First-principles data

We ran r2SCAN meta-GGA on Y$_{8}$Bi$_{3}$SbS$_{6}$ in P-6m2 (remark: doubtful: it includes the strain energy of another functional's geometry) and found that its alloy formation enthalpy from the P-6m2 parent compounds Y$_{4}$Sb$_{2}$S$_{3}$ and Y$_{4}$Bi$_{2}$S$_{3}$ is 4.748 meV per atom.
We ran r2SCAN meta-GGA on Y$_{4}$BiSbS$_{3}$ in P-6m2 (remark: doubtful: it includes the strain energy of another functional's geometry) and found that its alloy formation enthalpy from the P-6m2 parent compounds Y$_{4}$Sb$_{2}$S$_{3}$ and Y$_{4}$Bi$_{2}$S$_{3}$ is 0.996 meV per atom.